Relaxed structures from a DFT study of PF3 adsorbed on Al-terminated NiAl(100)

They can include metastable forms and reference structures, such as a clean host or a free molecule. Learned potentials proposed many of the starting structures, and made any amorphous part.

A slab (Al48F3Ni36P), relaxed in rev-vdW-DF2 with the first 48 atoms held:
88
Lattice="10.3862 0 0 -3.9947 9.5872 0 0 0 25" pbc="T T F"
Al 1.997 0.4 6
Al 5.992 1.198 6
Al -0.399 1.997 6
Al 3.595 2.796 6
Al 7.59 3.595 6
Al 1.198 4.394 6
Al 5.193 5.193 6
Al -1.198 5.992 6
Al 2.796 6.791 6
Al 6.791 7.59 6
Al 0.399 8.389 6
Al 4.394 9.188 6
Ni 0 0 7.44
Ni 3.995 0.799 7.44
Ni 7.989 1.598 7.44
Ni 1.598 2.397 7.44
Ni 5.593 3.196 7.44
Ni -0.799 3.995 7.44
Ni 3.196 4.794 7.44
Ni 7.19 5.593 7.44
Ni 0.799 6.392 7.44
Ni 4.794 7.19 7.44
Ni -1.598 7.989 7.44
Ni 2.397 8.788 7.44
Al 1.997 0.4 8.881
Al 5.992 1.198 8.881
Al -0.399 1.997 8.881
Al 3.595 2.796 8.881
Al 7.59 3.595 8.881
Al 1.198 4.394 8.881
Al 5.193 5.193 8.881
Al -1.198 5.992 8.881
Al 2.796 6.791 8.881
Al 6.791 7.59 8.881
Al 0.399 8.389 8.881
Al 4.394 9.188 8.881
Ni 0 0 10.321
Ni 3.995 0.799 10.321
Ni 7.989 1.598 10.321
Ni 1.598 2.397 10.321
Ni 5.593 3.196 10.321
Ni -0.799 3.995 10.321
Ni 3.196 4.794 10.321
Ni 7.19 5.593 10.321
Ni 0.799 6.392 10.321
Ni 4.794 7.19 10.321
Ni -1.598 7.989 10.321
Ni 2.397 8.788 10.321
Al 2.001 0.392 11.75
Al 3.59 2.792 11.748
Al 2.801 6.795 11.748
Al 4.39 9.195 11.75
Al 6.003 1.216 11.763
Al -0.406 2.01 11.779
Al 7.602 3.613 11.79
Al 1.183 4.369 11.761
Al 5.208 5.218 11.761
Al -1.21 5.974 11.789
Al 6.798 7.577 11.779
Al 0.388 8.371 11.763
Ni 0 0 13.206
Ni 4.013 0.793 13.216
Ni 5.58 3.257 13.195
Ni 3.196 4.793 13.158
Ni 0.811 6.33 13.195
Ni 2.378 8.794 13.215
Ni 8.007 1.611 13.304
Ni 1.589 2.365 13.279
Ni 4.802 7.221 13.278
Ni -1.614 7.976 13.303
Ni -0.799 3.97 13.353
Ni 7.19 5.616 13.352
Al 2.119 0.411 14.568
Al 5.943 1.244 14.582
Al 3.615 2.839 14.563
Al 7.55 3.582 14.642
Al 1.242 4.367 14.62
Al 5.149 5.22 14.62
Al -1.159 6.004 14.642
Al 2.776 6.748 14.563
Al 0.45 8.342 14.582
Al 4.273 9.175 14.568
Al -0.378 1.928 14.69
Al 6.77 7.657 14.688
F 2.003 0.392 16.367
F 4.391 9.191 16.367
P 6.391 9.583 16.416
F 6.393 9.577 18.029

A slab (Al48F3Ni36P), relaxed in rev-vdW-DF2 with the first 48 atoms held:
88
Lattice="10.3862 0 0 -3.9947 9.5872 0 0 0 25" pbc="T T F"
Al 1.997 0.4 6
Al 5.992 1.198 6
Al -0.399 1.997 6
Al 3.595 2.796 6
Al 7.59 3.595 6
Al 1.198 4.394 6
Al 5.193 5.193 6
Al -1.198 5.992 6
Al 2.796 6.791 6
Al 6.791 7.59 6
Al 0.399 8.389 6
Al 4.394 9.188 6
Ni 0 0 7.44
Ni 3.995 0.799 7.44
Ni 7.989 1.598 7.44
Ni 1.598 2.397 7.44
Ni 5.593 3.196 7.44
Ni -0.799 3.995 7.44
Ni 3.196 4.794 7.44
Ni 7.19 5.593 7.44
Ni 0.799 6.392 7.44
Ni 4.794 7.19 7.44
Ni -1.598 7.989 7.44
Ni 2.397 8.788 7.44
Al 1.997 0.4 8.881
Al 5.992 1.198 8.881
Al -0.399 1.997 8.881
Al 3.595 2.796 8.881
Al 7.59 3.595 8.881
Al 1.198 4.394 8.881
Al 5.193 5.193 8.881
Al -1.198 5.992 8.881
Al 2.796 6.791 8.881
Al 6.791 7.59 8.881
Al 0.399 8.389 8.881
Al 4.394 9.188 8.881
Ni 0 0 10.321
Ni 3.995 0.799 10.321
Ni 7.989 1.598 10.321
Ni 1.598 2.397 10.321
Ni 5.593 3.196 10.321
Ni -0.799 3.995 10.321
Ni 3.196 4.794 10.321
Ni 7.19 5.593 10.321
Ni 0.799 6.392 10.321
Ni 4.794 7.19 10.321
Ni -1.598 7.989 10.321
Ni 2.397 8.788 10.321
Al 1.994 0.404 11.754
Al 5.987 1.196 11.774
Al -0.405 2.003 11.779
Al 3.592 2.797 11.772
Al 7.592 3.595 11.772
Al 1.198 4.387 11.779
Al 5.194 5.192 11.762
Al -1.196 5.994 11.772
Al 2.798 6.791 11.767
Al 6.789 7.591 11.773
Al 0.408 8.385 11.778
Al 4.397 9.191 11.775
Ni 5.6 3.2 13.244
Ni 3.197 4.799 13.233
Ni 7.186 5.592 13.243
Ni 4.798 7.189 13.233
Ni -1.593 7.998 13.233
Ni 0.011 0.013 13.269
Ni 3.976 0.795 13.253
Ni 7.963 1.594 13.265
Ni 1.595 2.372 13.302
Ni -0.801 4.018 13.261
Ni 0.81 6.385 13.261
Ni 2.408 8.784 13.257
Al 2.007 0.369 14.595
Al 5.966 1.19 14.63
Al -0.436 2.018 14.616
Al 3.613 2.818 14.608
Al 7.583 3.605 14.625
Al 1.207 4.39 14.631
Al 5.191 5.199 14.614
Al -1.205 6.02 14.625
Al 2.811 6.786 14.622
Al 6.785 7.579 14.633
Al 0.415 8.381 14.645
Al 4.408 9.18 14.628
P 2.093 0.176 17.007
F -1.678 8.386 17.741
F 0.813 0.649 17.805
F 3.166 1.031 17.79
